First-principles data

reaction Ti(CH3)2Cp2* → Ti(CH3)Cp2* + CH3* on Si-terminated C54-TiSi2(111) precovered with 5.5 I per nm², 1.82 nm² cell / harmonic transition-state theory on optB88-vdW//rev-vdW-DF2 (remark: the same calculation in rev-vdW-DF2 missed its lab check on clean surfaces' barriers; any barrier to entering the layer is left out; no saddle, and the path may rise further; may be too fast, as any rise to the separated fragments isn't counted) / log10 γ (reaction probability per gas-phase collision with the surface, no blocking by the layer, 300 °C): -1.1
elementary step Al(CH3)2Cl* → Al(CH3)Cl* + CH3* over the Al termination of Al3Ta(110) in the presence of preadsorbed tantalum (17.9 atoms/nm²), 1.4 nm² cell / harmonic transition-state theory on rev-vdW-DF2 (remark: this method missed its lab check on clean surfaces' barriers; no saddle, as the path falls straight to the products; may be too fast, as any rise to the separated fragments isn't counted; further bonds break past the saddle) / log10 γ at 300 °C, γ = reaction probability per gas-surface collision: 0.0
reaction Ru(cymene)(chd)* → Ru(cymene)* + chd* on Ru(0001) precovered with 10.1 H per nm², 1.59 nm² cell, chd: 1,3-cyclohexadiene, cymene: p-cymene / harmonic transition-state theory on RPBE//rev-vdW-DF2 (remark: the layer rearranges into a higher form than its reference, and a lower one may exist; the search may have missed a lower arrangement of the layer; the path may rise further; any barrier to entering the layer is left out; only an estimate, as no saddle converged; may be too fast, as any rise to the separated fragments isn't counted) / log10 γ (reaction probability per gas-phase collision with the surface, no blocking by the layer, 300 °C): -26.8
the reaction Rh(Me-amd)(CO)2* → Rh(CH3NC(CH3)NCH2)(CO)2* + H* on Rh(111) precovered with 10.2 O per nm², 1.57 nm² cell, Me-amd: N,N'-dimethylacetamidinate / harmonic transition-state theory on rev-vdW-DF2 (remark: this method missed its lab check on clean surfaces' barriers; any barrier to entering the layer is left out; may be too fast, as any rise to the separated fragments isn't counted) / log10 γ (reaction probability per gas-phase collision with the surface, no blocking by the layer, 300 °C): 0.0
reaction Al(C2H5)3* → Al(C2H5)2* + C2H5* on Al/Ni-terminated NiAl(110) precovered with 2.4 dmap per nm², 1.64 nm² cell, dmap: 1-dimethylamino-2-propoxide / harmonic transition-state theory on RPBE//rev-vdW-DF2 (remark: the layer has a lower arrangement that the search missed; the saddle has no imaginary mode on a rigid slab; any barrier to entering the layer is left out; may be too fast, as any rise to the separated fragments isn't counted) / log10 γ (reaction probability per gas-phase collision with the surface, no blocking by the layer, 300 °C): -25.4
the reaction Ru(dmbd)(CO)3* → Ru(CH3C(CH2)C(CH2)CH2)(CO)3* + H* on Al-terminated RuAl(100) precovered with 1.2 dmbd per nm², 1.61 nm² cell, dmbd: 2,3-dimethylbutadiene / harmonic transition-state theory on optB88-vdW//rev-vdW-DF2 (remark: the same calculation in rev-vdW-DF2 missed its lab check on clean surfaces' barriers; the barrier may be far too high, as the path may not begin at the reactant's lowest pose; any barrier to entering the layer is left out; may be too fast, as any rise to the separated fragments isn't counted) / log10 γ (reaction probability per gas-phase collision with the surface, no blocking by the layer, 300 °C): -4.7
reaction MoHCp(CO)3* → MoHCp(CO)2* + CO* on Mo(110) precovered with 11.4 H per nm², 1.75 nm² cell / harmonic transition-state theory on rev-vdW-DF2 (remark: this method missed its lab check on clean surfaces' barriers; the saddle has no imaginary mode on a rigid slab; DFT didn't follow the whole path; the saddle is mainly another motion than the bond's breaking; may be too fast, as any rise to the separated fragments isn't counted) / log10 γ (reaction probability per gas-phase collision with the surface, no blocking by the layer, 300 °C): 0.0
bond-breaking step IrCl3* → IrCl2* + Cl* on zinc-precovered iridium (111), 15.5 Zn nm⁻², 1.03 nm² cell / harmonic transition-state theory on RPBE//rev-vdW-DF2 (remark: may be too fast, as any rise to the separated fragments isn't counted) / log10 γ at 300 °C, γ = reaction probability per gas-surface collision: 0.0
surface reaction SiH3CH3* → SiH2CH3* + H* on silicon-terminated TaSi2(10-12) precovered with 7.9 CH3/nm², 1.53 nm² cell / harmonic transition-state theory on optB88-vdW//rev-vdW-DF2 (remark: the same calculation in rev-vdW-DF2 missed its lab check on clean surfaces' barriers; the layer has a lower arrangement that the search missed; the surface itself rearranges; counts from the reactant's rearranged layer; the top may be too high, as its layer is in a higher form than the reactant's; only an estimate, as no saddle converged) / log10 γ (reaction probability per gas-phase collision with the surface, no blocking by the layer, 300 °C): -5.5
the reaction RhF6* → RhF5* + F* on Al/Rh-terminated RhAl(110) precovered with 4.0 C2H5 per nm², 1.01 nm² cell / harmonic transition-state theory on r2SCAN+rVV10//rev-vdW-DF2 (remark: the same calculation in rev-vdW-DF2 missed its lab check on clean surfaces' barriers; the layer rearranges into a higher form than its reference, and a lower one may exist; any barrier to entering the layer is left out; may be too fast, as any rise to the separated fragments isn't counted) / log10 γ (reaction probability per gas-phase collision with the surface, no blocking by the layer, 300 °C): 0.0
reaction AlH(CH3)2* → Al(CH3)2* + H* on Al-terminated γ-TiAl(110) precovered with 17.5 F per nm², 1.37 nm² cell / harmonic transition-state theory on rev-vdW-DF2 (remark: this method missed its lab check on clean surfaces' barriers; the layer has a lower arrangement that the search missed; the barrier may be too high, as the path starts above the reactants' lowest state; the surface itself rearranges; the layer rearranges into a higher form than its reference, and a lower one may exist; the search may have missed a lower arrangement of the layer; may include a further rebuilding of the surface; any barrier to entering the layer is left out) / log10 γ (reaction probability per gas-phase collision with the surface, no blocking by the layer, 300 °C): -4.6
surface reaction MoO2Cl2* → MoO2Cl* + Cl* on silicon-terminated Mo3Si(110) precovered with 7.4 CH3/nm², 1.35 nm² cell / harmonic transition-state theory on rev-vdW-DF2 (remark: this method missed its lab check on clean surfaces' barriers; the layer has a lower arrangement that the search missed; the saddle has no imaginary mode on a rigid slab; the surface itself rearranges; the layer rearranges into a higher form than its reference, and a lower one may exist; may be too fast, as any rise to the separated fragments isn't counted) / log10 γ (reaction probability per gas-phase collision with the surface, no blocking by the layer, 300 °C): -2.1
reaction Al(N(CH3)2)3* → Al(N(CH3)2)2* + N(CH3)2* on Al/Sc-terminated Al3Sc(111) precovered with 2.0 acac per nm², 2.03 nm² cell, acac: acetylacetonate / harmonic transition-state theory on r2SCAN+rVV10//rev-vdW-DF2 (remark: the same calculation in rev-vdW-DF2 missed its lab check on clean surfaces' barriers; may be too fast, as any rise to the separated fragments isn't counted) / log10 γ (reaction probability per gas-phase collision with the surface, no blocking by the layer, 300 °C): -0.1
surface reaction SiH2I2* → SiHI2* + H* on silicon-terminated CoSi2(111) precovered with 6.3 CH2CHCH2/nm², 1.12 nm² cell / harmonic transition-state theory on RPBE//rev-vdW-DF2 (remark: the surface itself rearranges; the layer rearranges into a higher form than its reference, and a lower one may exist; the search may have missed a lower arrangement of the layer; the barrier may be too low, as DFT didn't follow the whole path; may be too fast, as any rise to the separated fragments isn't counted) / log10 γ (reaction probability per gas-phase collision with the surface, no blocking by the layer, 300 °C): -29.8
surface CoH(PF3)4 splitting into CoH(PF3)3 and PF3, all adsorbed, on Co/Si-terminated CoSi(100) precovered with 5.1 CH3 per nm², 1.56 nm² cell / harmonic transition-state theory on r2SCAN+rVV10//rev-vdW-DF2 (remark: the same calculation in rev-vdW-DF2 missed its lab check on clean surfaces' barriers; only an estimate, as no saddle converged; the slab's lower magnetic state isn't used; may be too fast, as any rise to the separated fragments isn't counted) / log10 γ (reaction probability per gas-phase collision with the surface, no blocking by the layer, 300 °C): -15.7
Si3H8* → SiH3SiH2SiH2* + H* on the Ni-terminated (100) surface of δ-Ni2Si (b < a < c setting) with 2.9 PF3/nm² preadsorbed, 1.05 nm² cell / harmonic transition-state theory on r2SCAN+rVV10//rev-vdW-DF2 (remark: the same calculation in rev-vdW-DF2 missed its lab check on clean surfaces' barriers; the layer rearranges into a higher form than its reference, and a lower one may exist) / log10 γ (reaction probability per gas-phase collision with the surface, no blocking by the layer, 300 °C): 0.0